DFT results

rhombohedral BaTiO$_{3}$, Ni$_{Ba}$; r²SCAN with HSE06 band edges (remark: such peaks were too low in GaN; this method missed its lab check on levels); luminescence band maximum for radiative capture of an electron by the defect with charge +1: 1.02 eV
rutile MgF$_{2}$, Nb$_{Mg}$; r²SCAN with HSE06 band edges (remark: an unsure finite-size correction; such peaks were too low in GaN); luminescence band maximum for radiative capture of an electron by the defect with charge +2: 3.63 eV